When Ge on Ga's site next to Zn on Ga's site in beta-Ga2O3 (C2/m) (charge +1, spin 1/2, on the Ga site with 4 O at a mean 1.84 Å and the Ga site with 4 O at a mean 1.84 Å, about C1 symmetry, nucleus: Ga with 6 O at 1.93 to 2.07 Å, 2.03 Å from the atom with the most spin) is calculated with DD-PBE0 on HSE06 geometries (remark: the isotropic part lacks core polarization), the isotropic ⁶⁹Ga hyperfine coupling a is -48.4 MHz and the axial ⁶⁹Ga hyperfine coupling b (A∥ = a + 2b) is -0.15 MHz.
We ran HSE06 on Tc substituting for Ga in zinc-blende GaP (No. 216) (charge -1, spin 1/2, about C3v symmetry, nucleus: Ga with 4 P at 2.34 to 2.37 Å, 3.93 Å from the atom with the most spin, mean of 3 alike) (remark: the isotropic part lacks core polarization) and found that its isotropic ⁶⁹Ga hyperfine coupling a is 242 MHz and its axial ⁶⁹Ga hyperfine coupling b (A∥ = a + 2b) is 7.17 MHz.
When the Fe_{Ga}–S_{N} pair in gallium(III) nitride (charge +1, spin 5/2, about C3v symmetry, nucleus: Ga with 3 N at 1.91 Å and 1 S at 2.26 Å, 3.75 Å from the atom with the most spin, mean of 3 alike) is calculated with r²SCAN on HSE06 geometries (remark: the isotropic part lacks core polarization; in a test radical the isotropic part was over 25% off the all-electron value), the isotropic ⁶⁹Ga hyperfine coupling a is -2.48 MHz and the axial ⁶⁹Ga hyperfine coupling b (A∥ = a + 2b) is 0.63 MHz.
When the point defect Na_{Ga} in gallium(III) arsenide (charge -1, spin 1/2, about C3v symmetry, nucleus: Ga with 4 As at 2.44 to 2.46 Å, 2.44 Å from the atom with the most spin, mean of 3 alike) is calculated with DD-PBE0 on HSE06 geometries (remark: the isotropic part lacks core polarization), the isotropic ⁶⁹Ga hyperfine coupling a is -41.5 MHz and the axial ⁶⁹Ga hyperfine coupling b (A∥ = a + 2b) is -1.82 MHz.